Computed values

amorphous InGaZnO₄ with a low mass density of 4.75 g cm⁻³, Zn atom (bonded to 4 O; 2.98 Å from the defect) at an O vacancy holding two H (charge +2; as one H on metal and a hydroxyl; the missing O was bonded to 2 In and 1 Zn; nearest metals In at 2.0 Å, Zn at 2.5 Å, Zn at 2.8 Å, Zn at 3.7 Å and Ga at 4.0 Å) by LAK on r2SCAN geometries (remark: such values missed their lab check; a learned potential made the glass; includes a lasting rearrangement of the glass) => C_Q(⁶⁷Zn) 20.4 MHz